First-principles data

Crystal  Space group  System  Theory  Remark  Result  measured
Hf2TeSe4S2  C2  -  r2SCAN+rVV10  -  ⟨dNN⟩ (Hf site, 6-fold coordination) 2.638 angstrom  -
ZrRu2Ge  Fm-3m  on the lattice of TiRu2Ge  DFT (PBEsol)  doubtful: the gap is so narrow that the bands may be crossed or inverted  theoretical minimum direct band gap 0.180 eV  -
In2SeI4  I4/mmm  -  DFT (PBEsol)  -  average volume per atom 38.1 Å³/atom  -
AlCsSbH  R3m  -  DFT (PBEsol)  -  isotropic shear modulus μ (Hill approximation) 17.23 GPa; aggregate Young's modulus Y (VRH) 42.78 GPa; C11 58.51 GPa; C12 23.67 GPa; C13 11.49 GPa  -
ScYSbAsO8  I-4m2  -  HISS  -  theoretical bandgap 5.71 eV  -
Zr2SrBaO6  P-6m2  -  hybrid DFT (HSE06)  -  crystal density 5.554 g/cm3; mean nearest-neighbour (NN) spacing 2.200 angstrom; unit cell dimension a 5.949 angstrom; lattice parameter c 14.73 angstrom; avg. distance from Ba to its 9 NNs 2.933 angstrom; avg. distance from Sr to its 9 NNs 2.908 angstrom  -
LiNbO3-type TiMgO3  R3c  +2% biaxial strain in the (10-10) plane  hybrid DFT (HSE06)  -  theoretical minimum direct band gap 5.294 eV; total energy per atom referenced to zero strain 7.464 meV/atom; mean in-plane stress (negative in compression) 5.941 GPa  unstrained TiMgO3 (R-3): band gap = 3.7 eV (298 K)
HfTiMoCu  P4mm  -  vdW-DF3-opt2  -  D(E) averaged from about 0.2 eV below to about 0.2 eV above EF 0.902 states/eV per atom; ⟨vF⟩ 3.450 10⁵ m/s  -